First-principles data

[rev-vdW-DF2] monoclinic ordered GeS0.25Se0.75 [Pm, #6], (001) biaxial strain, ε = -1.6%: average volume per atom = 22 Å³ per atom
[PBE] rhombohedral Ti4CaS8 [R-3m, #166], +2% strain applied along the [11-20] axis: average volume per atom = 22 Å³ per atom